When an O atom (bonded to 2 In and 1 Ga at 1.82 to 2.12 Å) in amorphous In-Ga-Zn-O (In:Ga:Zn = 3:1:1) (defect-free, melt-quenched sample 7) is calculated with HSE06 on r²SCAN geometries (remark: such values missed their lab check; a learned potential made the glass), the quadrupole coupling C_Q of ¹⁷O is 5.55 MHz.
When one Ne atom in amorphous Al3O3N (at one cell's bottleneck, in a ring of 6 Al, 3 N and 3 O atoms, centred 1.12 Å from the nearest atom of the undisturbed glass, closest contact Ne to Al 2.12 Å) is calculated with r²SCAN+rVV10 (remark: not checked against measurements; a learned potential made the glass; bonds of the glass change; the top is approximate, as no saddle converged), the barrier to permeation (highest point of the easiest path through the glass, relative to the free gas) is 3.47 eV, the barrier to diffusion (highest point of the easiest path through the glass, relative to the lowest site) is 2.92 eV and the zero-point correction to the barrier to permeation is 0.05 eV.
When the reaction CoCp(CO)2(g) + 4 SiH3Cl(g) → CoSi2(s) + CpH(g) + 2 SiCl2(g) + 2 CO(g) + 11/2 H2(g) is calculated with RPBE//rev-vdW-DF2 (remark: this method missed its lab check, putting depositions too far uphill), the electronic reaction energy is 2.79 eV, the reaction free energy with each gas at 1 bar (200 °C) is -0.78 eV, the reaction free energy with each gas at 1 bar (300 °C) is -1.45 eV and the reaction free energy with each gas at 1 bar (400 °C) is -2.12 eV.
When a C atom (in C2H5Zn; bonded to 3 H and C) of the adsorbed product of the step ZnEt2 → ZnEt* + Et* on bare Cu(110) (coverage 0.93 per nm²) is calculated with r²SCAN ΔSCF on r²SCAN+rVV10 geometries (remark: not checked against measurements; the product may have lower forms), the core-level C 1s binding-energy shift (relative to C bonded to 3 H and C in gaseous ZnEt2, after adding the adsorbate-free surface's work function) is -1.64 eV, the initial-state part of the C 1s shift (relative to C bonded to 3 H and C in gaseous ZnEt2, after adding the adsorbate-free surface's work function) is 0.28 eV and the final-state (screening) part of the C 1s shift (relative to C bonded to 3 H and C in gaseous ZnEt2, after adding the adsorbate-free surface's work function) is -1.92 eV.
When an O vacancy with Mg in place of Hf beside it near the interface of monoclinic HfO2(001) on amorphous SiO2 (within monoclinic HfO2, 0.2 Å away from interface no. 1) is calculated with HISS (remark: one site in one model; a nearby site is lower; a lower state of another sort isn't counted; the same calculation in HSE06 missed its lab check), the transition level above valence band of monoclinic HfO2 (0/-2) is 4.70 eV.
When the (010) surface of non-polar orthorhombic (Pbcn) ZrO2 (in H2O at Δμ = -1.5 eV (reference: free H2O molecule at 0 K), lowest-γ termination found) is calculated with r²SCAN+rVV10 (remark: not checked against measurements; the Pbcn crystal isn't quite a minimum), the water coverage is 3.8 H2O per nm².
When the breaking of the Si–F bond in Si(OH)3-F by aqueous OH⁻ (4 additional explicit H₂O, etchant at 1 mol L⁻¹, associative reaction path) is calculated with r²SCAN-D4/SMD//B3LYP-D4 (remark: this method missed its lab check; the change with temperature is unreliable), the log10 of the Eyring rate per bond in s⁻¹ (80 °C, 1 mol/L of etchant) is 6.2.
When gaseous SbH2Et (name: ethyldihydridoantimony) is calculated with binary-encounter-Bethe (BEB) theory on G0W0 levels//ωB97X-D3(BJ) (remark: not checked against measurements), the electron-impact ionization rate coefficient (Maxwellian electrons, kT = 2 eV) is 4.6e-16 m³/s, the electron-impact ionization rate coefficient (Maxwellian electrons, kT = 3 eV) is 3.4e-15 m³/s, the electron-impact ionization rate coefficient (Maxwellian electrons, kT = 5 eV) is 2e-14 m³/s and the electron-impact ionization rate coefficient (Maxwellian electrons, kT = 10 eV) is 9.5e-14 m³/s.
We ran r²SCAN-D4//ωB97X-D3(BJ) on the post-reactive complex for TaH3I2 + SiH4 → TaH4I + SiH3I (ligand exchange, gas phase) (singlet spin state) (remark: not checked against measurements) and found that its enthalpy at 298 K relative to the separated reactants is 39.3 kJ/mol.
We ran r²SCAN+rVV10 on a top Hf atom (originally bonded to 6 F; already out on the surface, 6.3 Å from its lattice site) carrying 4 CH3COO (the surface has 4 F fewer) on fluorinated (-111) surface of monoclinic HfO2 with 18.3 F atoms per nm² (restructured surface, 1.31 nm² supercell) (remark: crowded by its periodic images; includes a rearrangement of the surface; the surface has many rebuilt forms, and lower ones may exist; the surface is metastable, as it has a lower form) and found that its Bader charge of the Hf atom is 2.87 e, its total Bader charge of the ligands is -2.65 e, its outward displacement of the Hf atom is 0.00 Å, its length of the Hf atom's shortest bond to the surface is 2.08 Å and its number of the Hf atom's remaining bonds to the surface is 2.
When interfacial Zn at coincident Ru(0001)/TaN(0001) (WC type, N-terminated) (most stable solute position, Γ = 1/1.01 atoms/nm², 16:13 interface supercell, twisted by 13.9°, TaN lattice strained 2.2% and 2.2%) is calculated with r²SCAN (remark: an idealized interface, with no sites tried inside the TaN), the shortest Zn-N distance from the solute is 2.16 Å, the shortest Zn-Ru distance from the solute is 2.64 Å, the shortest Zn-Ta distance from the solute is 2.97 Å, the Bader charge of the Zn solute is 0.62 e and the Voronoi volume of the Zn solute is 13.0 Å³.
When a Si DB (back bonds: 2 Si, 1 O) + Cl near the HfSiO4/Si(001) interface (0.6 Å into the silicon from its lower (001) interface with HfSiO4 (interface 2)) is calculated with HISS (remark: one site in one model; shallow levels aren't counted; a lower structure may be missing), the stable charge across the gap of Si is 0.00 e.
When a 4-atom Sn cluster on monolayer 1T-SnS2 (unreacted with the surface) is calculated with r²SCAN+rVV10 (remark: this method missed its lab check), the energy of the heaped or upright form less the flat-lying form is 0.72 eV.
We ran LAK on r²SCAN geometries on a Zn atom (neighbours O at 1.89, 1.94 and 1.98 Å; nearest metal Zn at 2.65 Å; 1.91 Å from the defect) at an O vacancy holding one H (charge 0; as H on metal; the missing O was bonded to 4 Zn; nearest metals Zn at 1.9 Å, Zn at 2.0 Å, Zn at 2.1 Å, Zn at 2.4 Å and Zn at 3.6 Å) in amorphous ternary oxide containing gallium and zinc in a mole ratio of 1 to 5 (remark: a learned potential made the glass; this form is never the stable one in HSE06) and found that its net s spin on the atom (in its PAW sphere) is 0.038 electrons, its net p spin on the atom (in its PAW sphere) is 0.050 electrons and its net d spin on the atom (in its PAW sphere) is 0.013 electrons.
When the (Mg_Al–Hf_Al) defect complex in wurtzite AlN (charge -1, spin 1/2, about Cs symmetry, nucleus: N with 4 Al at 1.87 to 1.91 Å, 3.66 Å from the atom with the most spin, mean of 2 alike) is calculated with PBEsol on HSE06 geometries, the isotropic ¹⁴N hyperfine coupling a is 18.1 MHz, the axial ¹⁴N hyperfine coupling b (A∥ = a + 2b) is 0.80 MHz, the quadrupole coupling eQVzz/h of ¹⁴N is -0.10 MHz and the net spin on the atom (in its Voronoi cell) is 0.034 electrons.
When the reaction Al(CH3)2Cl* + ZrF4* → Al(CH3)2ClF* + ZrF3* on Al-terminated D023-ZrAl3(110) is calculated with optB88-vdW//rev-vdW-DF2 (remark: the same calculation in rev-vdW-DF2 missed its lab check; only an estimate, as no saddle converged; further bonds break past the saddle), the activation barrier from the separately adsorbed reactants is 1.37 eV.